RPBE//r²SCAN+rVV10 gives the etch step (*NH)SiF3 + HF(g) + H2O(g) → *NH2 + H2O(g) + SiF4(g) (HF breaking the last Si-N back bond, with H2O as the proton's relay) on α-cristobalite SiO2(101) surface with 4.9 single silanols/nm² (1.63 nm² cell) (remark: not checked against measurements) an E_coads (both molecules before reaction, negative when bound) of -0.77 eV, a ΣE(isolated products) − ΣE(isolated reactants) of -0.86 eV, an adsorbed product complex energy with respect to the isolated reactants of -0.79 eV and an energy required to desorb both gaseous products of -0.08 eV.